Calculated properties

Formula & Space group & Functional & ΔE_f [eV atom⁻¹] \\
\hline
La4PSe3 & I4/mmm & PBEsol & -1.95 \\